Simulation summary

At the PBEsol ΔSCF on r²SCAN+rVV10 geometries level, a surface Hf atom (bonded to 3 O and 3 F, and to N of the adsorbate; 2.7 Å below the adsorbate-free surface's top heavy atom) beside intact adsorbed HNMe2 on amorphous HfO2 with 6.7 F per nm² (coverage 0.84 per nm²) (remark: its lab check passed, but had no case like this; one small patch, and a learned potential made the glass; the surface is metastable, as it has a lower form; its calibration, in a metal, may not carry over; a bond of the surface opens; less sure for a transition metal in a compound) shows an EB(Hf 4f7/2) (adsorbate-free surface E_vac = 0, calibrated to one experimental line) of 22.08 eV.